Computed values

| Formula | Space group | Method | Vzz(Te) [×10²¹ V/m²] | Te quadrupolar asymmetry parameter ηQ |
|---|---|---|---|---|
| Ra2NiTe3O12 | R-3m, rhombohedral | r²SCAN+U | -28.8 | 0.06 |